At the LAK on r2SCAN geometries level, an O atom (bonded to 3 In and 1 Zn; 3.82 Å from the defect) at an O vacancy holding one H (charge +1; as H on metal; the missing O was bonded to 2 In, 1 Ga and 1 Zn; nearest metals Ga at 2.0 Å, In at 2.3 Å, In at 2.5 Å, Zn at 2.5 Å and In at 3.4 Å) in In-Ga-Zn oxide (amorphous, 5:1:3 metal atomic ratio) (remark: such values missed their lab check; a learned potential made the glass) shows a quadrupole coupling C_Q of ¹⁷O of 3.54 MHz. According to r2SCAN+rVV10, zinc blende GaN doped with 25% Sb on the cation sites (0 GPa, Ga36Sb12N48 quasirandom supercell, single configuration) (remark: not checked against measurements) has an energy relative to the wurtzite phase of 33.8 meV per formula unit. According to HSE06 + Boltzmann transport with a constant mean free path, AuGaMg (P-62m) (crystal structure from r2SCAN) (remark: not checked against measurements) has a transverse orbital magnetoresistance Δρ/ρ (averaged over three axes, with field times mean free path at 100 T nm) of 2.5 %, a transverse orbital magnetoresistance Δρ/ρ (averaged over three axes, with field times mean free path at 1000 T nm) of 53 %, a longitudinal orbital magnetoresistance Δρ/ρ (averaged over three axes, with field times mean free path at 100 T nm) of 1.2 % and a longitudinal orbital magnetoresistance Δρ/ρ (averaged over three axes, with field times mean free path at 1000 T nm) of 18 %. According to r2SCAN-D4/SMD//B3LYP-D4, HCl-induced splitting of In(OH)F(H2O)-OIn(OH)2(H2O) (In2O3 model cluster) at its In–O bond under aqueous conditions (3 additional explicit water molecules, 1 M preassociated etchant, incoming ligand binds to the metal first) (remark: this method missed its lab check; includes the metal's uptake of water; the metal may hold too few waters; forms with a further bridge, which can be much lower, were left out) has a Gibbs energy of the reactant complex relative to the separated reactants (25 °C) of -97.3 kJ/mol, a Gibbs energy of the first transition state relative to the separated reactants (In-Cl forms, 25 °C) of -52.5 kJ/mol, a Gibbs energy of the intermediate relative to the separated reactants (with the bond whole and a new group other than water on the metal, 25 °C) of -114.0 kJ/mol, a Gibbs energy of the second transition state relative to the separated reactants (In-O breaks, 25 °C) of -75.7 kJ/mol and a Gibbs energy of the product complex relative to the separated reactants (25 °C) of -80.6 kJ/mol. At the DD-RSH-CAM level, B on Mo's site in 3R-MoS2 (R3m) shows a distance from the B atom to its nearest neighbour, S (charge 0) of 1.90 Å, a displacement of the B atom from the lattice site (charge 0) of 0.97 Å, a distance from the B atom to its nearest neighbour, S (charge -1) of 1.90 Å and a displacement of the B atom from the lattice site (charge -1) of 0.93 Å. According to HSE06 on r2SCAN geometries, interstitial Al diffusion in N2TaTi (I4_1/amd) (alloy with an ordered atomic arrangement) (remark: not checked against measurements; a hybrid on so coarse a k-mesh is unreliable in a metal) has a migration barrier (along [100]) of 0.82 eV. At the PBE0-D3(BJ)//ωB97X-D3(BJ) level, gas-phase protolytic ligand exchange between TiF4 and CH3CH(CH3)OH forming Ti(CH3CH(CH3)O)F3 and HF (remark: the same calculation in ωB97M-V missed its lab check on activation energies; the saddle lies below the separated products) shows an activation enthalpy at 298 K (from separated reactants, singlet path) of 10.0 kJ/mol. At the optB88-vdW//r2SCAN+rVV10 level, the reaction HfCl4 → HfCl3* + Cl* at a full inhibitor layer of benzenethiol (bound by PhSH → C6H5* + S* + ½ H2; 1.9 per nm²), less one molecule per cell, on bare Ru(0001) (1.57 nm² cell) (remark: not checked against measurements) shows a transition-state energy (relative to the separated reactants) of -2.09 eV, an activation barrier (from the adsorbed state) of 0.28 eV, a shift of the transition-state energy by the inhibitor (inhibited less uninhibited surface, each at its best site) of 0.16 eV and a reaction energy (from the separated reactants to the adsorbed products) of -2.44 eV. According to B3LYP-D4/C-PCM, the first transition state for cleavage of the Al–N bond in the AlN cluster model Al(OH)2(H2O)-NHAl(OH)2(H2O) by HF2⁻ in aqueous solution (3 further explicit waters, etchant at 1 mol/L, a path on which the metal first binds the new group; at this point: Al-F forms) has a Al-N distance (bond to the leaving group) of 1.910 Å, a magnitude of the imaginary frequency of 115 cm-1, a Al-F distance (forming bond) of 2.650 Å and an angle between the forming bond and the bond to the leaving group of 75 degrees. At the r2SCAN+rVV10 level, a freestanding (-101)-oriented monoclinic ZrO2 (P21/c) thin film with a thickness of 8 cation layers (2 H2O adsorbed on each surface per 35 Å² cell) (remark: not checked against measurements) shows a mean bond length of H2O bound to 1 cation (at the surface) of 2.29 Å and a mean Bader charge of H2O bound to 1 cation (at the surface) of 0.01 e. According to r2SCAN+rVV10, an isolated TiO2(101) slab of 4 cation layers cleaved from bulk anatase (I41/amd) (unpassivated) (remark: not checked against measurements) has a surface energy (mean of both faces) of 0.84 J/m² and a magnitude of the difference between its faces' vacuum levels of 0.00 eV. According to PBEsol ΔSCF on r2SCAN geometries, a Ta atom (bonded to 6 C at 2.20 to 2.27 Å; 4.4 Å into the electrode from the electrode's outer plane) in a stack of monoclinic HfO2(001) between TaC(001) electrodes (remark: atoms' shifts narrowly missed their lab check; one small model of the interface) has a difference of the Ta 4f binding energy from that of gaseous TaF5 (the solid's counted from the Fermi level, and the gas's from the vacuum level) of -11.61 eV, a core-level Ta 4f binding-energy shift (relative to the mean line inside the electrode) of -0.01 eV, an initial-state part of the Ta 4f shift (relative to the mean line inside the electrode) of -0.01 eV and a final-state (screening) part of the Ta 4f shift (relative to the mean line inside the electrode) of 0.00 eV. According to HSE06 hybrid DFT, a Mo dopant on a Ga site in hexagonal gallium nitride (lowest-energy configuration for each charge state) (remark: not checked against measurements) has a transition level above valence band (+3/+2) of 0.83 eV, a pressure coefficient of the transition level's height above the valence band (+3/+2) of -16 meV/GPa and a pressure coefficient of the transition level's depth below the conduction band (+3/+2) of 54 meV/GPa. According to r2SCAN meta-GGA, interstitial Mg diffusion in rutile germanium dioxide (P4_2/mnm) (path: the lowest for long-range travel along one line, charge +2) (remark: not checked against measurements) has a migration barrier of 0.40 eV, a migration volume (positive if pressure raises the barrier) of 1.4 Å³, a slope of the migration barrier with tensile biaxial strain in the (001) plane of -47 meV/% and a slope of the migration barrier with tensile strain under uniaxial stress along [100] of -12 meV/%. At the r2SCAN + Landauer transport level, a melt-quenched Ta3SiN2 film of about 10 Å thickness between two fcc Cu(111) crystals (mean of 3 small samples, listed from the bottom up, close-packed rows parallel, the two leads twinned) (remark: this method missed its lab check on sharp joins of pure metals; a learned potential made the glass) shows a specific resistance of 2.63 fΩ m². At the ωB97M-V/C-PCM//B3LYP-D4 level, the acetic acid attack in water that cleaves the Ta–O bond of a TaO(OH)2-OTaO(OH)2 cluster used to model Ta2O5 (3 extra explicit H2O, [etchant] = 1 M, incoming ligand coordinates to the metal first) (remark: this method missed its lab check; the change with temperature is unreliable; the metal has fewer neighbors than in many solids, so may react far more easily than its film; the metal may hold too few waters; ωB97M-V's barriers on metals are below measured ones; forms with a further bridge, which can be much lower, were left out) shows a log10 of the Eyring rate per bond in s⁻¹ (80 °C, 1 mol/L of etchant) of -0.6.